DFT results

| formula | space group | system | functional | result |
|---|---|---|---|---|
| SrPb2NiO6 | R3 | - | r2SCAN+U | formation energy -1.53 eV/atom |
| Cs2TlCuF6 | Cmmm | - | r2SCAN+rVV10 | net magnetic moment 0.00 μB/atom |
| Cu4TiS4 | I-42m | - | HSE | theoretical least direct gap 2.80 eV; density 4.48 g/cm³; energy above competing phases -63 meV/atom |
| KAuO2 | Cmcm | - | GGA-PBE | formation energy -0.82 eV/atom |
| Tl4PbTe3 | R-3m | - | r2SCAN+rVV10 | formation energy -0.36 eV/atom |
| MnFeBe4 | F-43m | double counting: fixed, kelvin: 600 | PBEsol+DMFT at 600 K with a fixed double counting, paramagnetic | paramagnet's gap by DMFT 0.0 eV; paramagnet's largest lasting local moment along one axis by DMFT 1.9 μB; largest instantaneous local moment along one axis by DMFT 2.55 μB |
| SbTeF | P63mc | - | r2SCAN+D4 | net magnetic moment 0.00 μB/atom |
| Y2Ni3Ge3Si2 | C2 | - | r²SCAN | formation energy -0.70 eV/atom |
| BaEuO2 | R-3m | - | r²SCAN | volume 18.3 Å³/atom |
| double perovskite NaLa2RuO6 | - | - | GGA-PBE | density 6.04 g/cm³; energy above competing phases -17 meV/atom; cohesive energy 5.88 eV/atom |
| CaGa2Se4 | I422 | - | r2SCAN+rVV10 | formation energy -1.14 eV/atom |
| NbNBr | Pmmn | - | r2SCAN+D3 | net magnetic moment 0.00 μB/atom |